Calculated properties

DFT-PBEsol run on V₂ZrSrO₈ in P3̄m1, #164 finished: elastic modulus C33 = 108.9 GPa, elastic modulus C44 = 20.73 GPa, isotropic Poisson ratio (VRH) = 0.346, speed of sound (longitudinal, polycrystalline) = 5.455 km s⁻¹, speed of sound (shear waves, polycrystal) = 2.649 km s⁻¹, Debye temperature Θ_D from the average sound velocity = 355.4 K
rev-vdW-DF2 run on Pb₂HgCl₄ in C2/m, #12 finished: orientationally averaged effective hole mass (harmonic average) = 0.574 m_e, G_VRH = 3.60 GPa, polycrystalline Young's modulus (Hill) = 9.45 GPa, isotropic Poisson ratio (VRH) = 0.315, speed of sound (longitudinal, polycrystalline) = 1.645 km s⁻¹
DFT-PBEsol run on CaSrPBr in R3m, #160 (remark: without LO-TO splitting) finished: ω_max(Γ) = 252 1/cm
BEEF-vdW run on HgCdSe₂ in P4/mmm, #123 finished: cell volume per atom = 24.9 Å3/atom